PBEsol gives Zn substituting for Ga in monoclinic InGaO3 (space group C2/m) (25% Zn) a net spin magnetic moment per cell of 1 μ_B and a max. atomic spin moment ms of 0.192 μ_B. LDA gives a neutral C vacancy (site 2 of 4) in SnSi3C4 (space group P3m1) (32-atom cell) (remark: doubtful) a net spin magnetic moment per cell of 0.468 μ_B and a max. atomic spin moment ms of 0.079 μ_B. PBEsol predicts that a neutral Sc vacancy (site 2 of 3) in ScInN2 (space group Pm) (24-atom cell) (remark: doubtful: it relaxed to a cell whose proportions differ from the given one's by over 8%) has a net spin magnetic moment per cell of 1.908 μ_B and a max. atomic spin moment ms of 0.278 μ_B. HSE06 gives a neutral vacant Se site (VSe) (next to 1 Cu and 3 In) in InCuSe2 (space group P3m1) (supercell of 36 atoms) a net spin magnetic moment per cell of 0.000 μ_B and a max. atomic spin moment ms of 0.128 μ_B. PBEsol predicts that B substituting for C in a sheet of C (under +2% of biaxial strain in its plane, 12.5% B) (remark: doubtful) has a net spin magnetic moment per cell of 0.112 μ_B and a max. atomic spin moment ms of 0.012 μ_B. r2SCAN predicts that C substituting for N (CN) (site 3 of 4) in ordered Ga0.75Al0.25N (space group P3m1) (1 of 16 replaced) (remark: doubtful: the moment doesn't fit the electron count, so bands are partly filled on this k-mesh) has a net spin magnetic moment per cell of 0.832 μ_B and a max. atomic spin moment ms of 0.255 μ_B. PBE gives Fe substituting for Ti (FeTi) in orthorhombic perovskite TiBaO3 (1 of 6 replaced) a net spin magnetic moment per cell of 4 μ_B and a max. atomic spin moment ms of 3.050 μ_B. PBEsol gives a neutral Si vacancy (next to 1 Si and 3 Sn) in Sn3Si5 (space group P-43m) (32-atom cell) (remark: doubtful) a net spin magnetic moment per cell of 0.343 μ_B and a max. atomic spin moment ms of 0.045 μ_B. PBE+D3(BJ) predicts that a neutral vacant Ga site (VGa) in zinc blende GaN (supercell of 32 atoms) has a net spin magnetic moment per cell of 3 μ_B and a max. atomic spin moment ms of 0.227 μ_B. mBJ predicts that a neutral vacant Ge site (VGe) (next to 1 Ge and 3 Si) in Ge2Si (space group P3m1) (supercell of 24 atoms) (remark: doubtful) has a net spin magnetic moment per cell of 0.185 μ_B and a max. atomic spin moment ms of 0.095 μ_B. r²SCAN+D3(BJ) gives P substituting for O (PO) in montroydite (HgO) (space group Pnma) (1 of 16 replaced) a net spin magnetic moment per cell of 1 μ_B and a max. atomic spin moment ms of 0.292 μ_B. HSE06 gives Bi substituting for Ti (BiTi) in TiGeO4 (space group Pnc2) (1 of 4 replaced) (remark: doubtful) a net spin magnetic moment per cell of 0.249 μ_B and a max. atomic spin moment ms of 0.052 μ_B. rev-vdW-DF2 predicts that a neutral vacant Mo site (VMo) in molybdenite (MoS2) (space group P6_3/mmc) (supercell of 24 atoms) (remark: doubtful: the moment doesn't fit the electron count, so bands are partly filled on this k-mesh) has a net spin magnetic moment per cell of 1.87 μ_B and a max. atomic spin moment ms of 0.237 μ_B. LDA predicts that a neutral Te vacancy (site 2 of 6) in Mo2SeTe3 (space group P3m1) (36-atom cell) has a net spin magnetic moment per cell of 2 μ_B and a max. atomic spin moment ms of 0.726 μ_B. PBEsol gives a neutral Mo-on-S antisite defect (MoS) (next to 2 Mo and 1 W) in a sheet of MoW2S6 (supercell of 27 atoms) a net spin magnetic moment per cell of 2 μ_B. PBEsol predicts that a neutral vacant Mg site (VMg) (site 1 of 2) in Zn2MgO3 (space group R3) (supercell of 24 atoms) (remark: doubtful: the moment doesn't fit the electron count, so bands are partly filled on this k-mesh) has a net spin magnetic moment per cell of 1.782 μ_B and a max. atomic spin moment ms of 0.210 μ_B.